First-principles data

otherwise H-passivated (110) surface of Si, band of the Si-H stretch of SiH bonded to three Si (4 modes per cell) at the reacting site after the step SiHCl3(g) → SiCl3* + H* (at two bonded surface atoms (bare Si and bare Si)), lateral cell size 1.3 nm²
functional: rev-vdW-DF2
remark: not checked against measurements; the product may have lower forms
surface-normal component of the infrared intensity per cell: 18 km/mol

hydroxylated α-Al₂O₃(0001) surface with 15.3 bridging OH groups per nm², band of the O-H stretch of OH bonded to two Al (5 modes per cell) at the reacting site after the step O-H* + HfI4 → O-HfI3* + HI, lateral cell size 1.4 nm²
functional: r2SCAN+rVV10
remark: not checked against measurements; the product may have lower forms
surface-normal component of the infrared intensity per cell: 200 km/mol

low-cristobalite SiO₂(101) (single-silanol coverage: 4.9 nm⁻²), band of the rock of CH3 bonded to N (the 2nd highest in wavenumber of 3 such; 2 modes per cell) at the reacting site before the step O-Hf(C5H5)(NMe2)2* → O-HfH(C5H5)(NMe2)* + MeN=CH2 (earlier: HfCp(NMe2)3 binds at O-H and loses NMe2 as HNMe2), lateral cell size 1.6 nm²
functional: DFT-PBEsol
remark: not checked against measurements; rough, from few k-points
IR band intensity per simulation cell (sum over both field directions parallel to the surface): 170 km/mol

otherwise clean GaN(10-10), band of the antisymmetric Ga-N stretch of NH bonded to three Ga (mixed with the skeletal bend at NH bonded to three Ga; one mode per cell) at the reacting site before the step H* + H* → H2(g) (at two bonded surface atoms (Ga-H and N-H)), 1.3 nm² cell
functional: rev-vdW-DF2
remark: not checked against measurements; less sure, as it couples to atoms that were held
surface-normal component of the infrared intensity per cell: 0.1 km/mol

NH₂/NH-terminated β-Si₃N₄(0001) (6.0 NH₂ nm⁻², 6.0 NH nm⁻²), band of the wag of NH2 bonded to Hf and Si (mixed with the twist of NH2 bonded to Hf and Si; the higher in wavenumber of 2 such; one mode per cell) at the reacting site after the step N-HfCl3* + NH3 → N-HfCl2(NH2)* + HCl (earlier: HfCl4 binds at N-H and loses Cl as HCl), lateral cell size 1.5 nm²
functional: r2SCAN+rVV10
remark: not checked against measurements; the product may have lower forms
surface-normal component of the infrared intensity per cell: 17 km/mol

NH₂/H-terminated AlN(101̄0) (one NH₂ on each surface Al, one H on each surface N), band of the C-H stretch of CH2 bonded to C and N (the 2nd highest in wavenumber of 3 such; one mode per cell) at the reacting site after the step N-H* + Hf(NEtMe)4 → N-Hf(NEtMe)3* + HNEtMe, lateral cell size 0.9 nm²
functional: rev-vdW-DF2
remark: not checked against measurements; the product may have lower forms
surface-normal component of the infrared intensity per cell: 13 km/mol

hydroxylated wurtzite ZnO(0001) (5.6 bridging OH/nm²), band of the Mo-O stretch of O bonded to Mo (one mode per cell) at the reacting site after the step O-H* + MoO2Cl2 → O-MoO2Cl* + HCl, lateral cell size 1.1 nm²
functional: rev-vdW-DF2
remark: not checked against measurements; the slab has an unscreened polarization field; the product may have lower forms
surface-normal component of the infrared intensity per cell: 100 km/mol

H/Ge(111), band of the symmetric As-H stretch of AsH2 bonded to Ge (one mode per cell) at the reacting site after the step AsH3(g) + H* → AsH2* + H2(g) (at a surface Ge atom), lateral cell size 1.2 nm²
functional: DFT-PBEsol
remark: not checked against measurements; the product may have lower forms
surface-normal component of the infrared intensity per cell: 1.3 km/mol